Calculated properties

Zr2NiPdCu2Ga2 (space group P-4m2, No. 115); r2SCAN; modulus of rigidity (G) 34.5 GPa; modulus of elasticity 96.2 GPa; Poisson's ratio (μ) 0.40; density 8.50 g/cm3; incompressibility K 153 GPa; universal anisotropic index 1.1
Eu6SeO12 (space group R-3, No. 148); r2SCAN shifted to the HSE06 gap; refractive index at 589 nm (E ⊥ c) 2.23; RI at 589 nm (along c) 2.11